Simulation summary

Calculations on the reaction OH* + MeSO3H → O3SMe* + H2O (surface group's replacement) on hydroxylated MgO(111), with 13.1 bridging OH per nm² (0.91 nm² cell) with rev-vdW-DF2//r2SCAN+rVV10 (remark: not checked against measurements; a higher saddle may lie on the way; a lower path may exist; the saddle covers only a later part of the step; the saddle may be that of another motion) yield an E_act, measured from the start of the reaction coordinate of 0.79 eV, an E_TS − E(separated reactants) of -0.74 eV and a reverse barrier from an intermediate of 0.80 eV.
Calculations on the reaction Mo(NMe2)4 → MoC8H24N4* (in which the surface's N-Si bond parts; Mo(NMe2)4 = tetrakis(dimethylamido)molybdenum) on amorphous Si3N4 with 4.3 NH2 and 4.3 NH per nm² (1.16 nm² cell) with optB88-vdW//r2SCAN+rVV10 (remark: r2SCAN+rVV10 missed its lab check on barriers; a structure isn't fully relaxed; its edge-sharing tetrahedra may be unusually reactive; one patch of a glass that a learned potential made; the adsorbed and transition states count from slightly different forms of the surface; the slab has a lower form) yield a barrier height measured from the adsorbed state of 1.52 eV.
With RPBE//r2SCAN+rVV10, we obtain for the reaction O-AlMe(OiPr)* + O3 → O-AlMe(OCMe2-OOOH)* (oxidant's insertion; following O-H* + AlMe2(OiPr) → O-AlMe(OiPr)* + CH4; the grafted Al is bonded to one O and one OH of the surface) on silanol-terminated SiO2(101) in the α-cristobalite structure, α_OH = 4.9 OH/nm² (single silanols only) (lateral cell area of 1.63 nm²) (remark: not checked against measurements; a lower path may exist; a spin crossing wasn't calculated; one determinant describes ozone poorly; the saddle covers only part of the step) a ΔE‡ (from the adsorbed state) of 0.32 eV and an E_TS − E(separated reactants) of 0.40 eV.
Calculations on the reaction Si2H6(g) → SiH3* + SiH3* (dissociative adsorption) at the two atoms of one dimer (bare Ge and bare Ge) on otherwise chlorine-covered germanium (001)-(2×1) surface (lateral cell area of 2.56 nm²) with HSE06-D3(BJ)//r2SCAN+rVV10 (remark: r2SCAN+rVV10 missed its lab check on barriers; the saddle may be that of another motion) yield a ΔE‡ (from the adsorbed state) of 0.51 eV, an E_TS − E(separated reactants) of -0.58 eV, a reverse activation energy of 1.82 eV and a max(E_j − E_i) over all states i and later states j of the reaction path of 0.51 eV.
Calculations on the reaction O-H* + MoOCl4 → O-MoOCl3* + HCl at a full inhibitor layer of aniline (bound by aniline + OH* → C6H6N* + H2O; 4.5 per nm²) on amorphous Al2O3 surface with an OH density of 7.2 nm⁻² (slab cell with a surface area of 1.11 nm²) with HSE06-D3(BJ)//r2SCAN+rVV10 (remark: not checked against measurements; from a constrained structure, not a true saddle; its electronic state is in doubt; one patch of a glass that a learned potential made; the adsorbed precursor is ionized, so this holds only at about one per cell; the slab has a lower form) yield a barrier height measured from the adsorbed state of 2.95 eV.
Calculations on the reaction NH3(g) + CH3* → NH2* + CH4(g) (exchange with a surface group; the molecule's H atom bonds to the surface group's C atom, and the rest of the molecule stays on the surface) at a surface Ga atom on otherwise H-covered In0.25Ga0.75N(0001) (H on three top atoms in four, a neighbouring Ga bears H, 1.11 nm² cell) with HSE06-D3(BJ)//r2SCAN+rVV10 (remark: not checked against measurements; one random arrangement of the alloy) yield a ΔE‡ (from the adsorbed state) of 1.54 eV, an E_TS − E(separated reactants) of -0.23 eV and a reverse barrier from the adsorbed products of 0.43 eV.
Calculations on the reaction Ge2H6(g) + Cl* → GeH3* + GeH3Cl(g) (exchange with a surface group; the two bonds swap partners) at a surface Si atom that is rebonded to a step on chlorine-terminated Si(001)-2×1 surface with SB steps in the rebonded configuration (lateral cell area of 4.73 nm²) with rev-vdW-DF2//r2SCAN+rVV10 (remark: not checked against measurements) yield a ΔE‡ (from the adsorbed state) of 2.06 eV, an E_TS − E(separated reactants) of 1.76 eV and an overall activation energy, largest rise from any state to a later one, with desorption included of 2.06 eV.
With r2SCAN+rVV10, we obtain for the etch step XeF2(g) → F (on 3 Ta) + XeF (on 3 Ta) (XeF2 breaking its Xe-F bond) on bare Ta(110) (1.23 nm² cell) (remark: not checked against measurements; no saddle was found) a transition-state energy relative to the initial state of the path of 0.00 eV.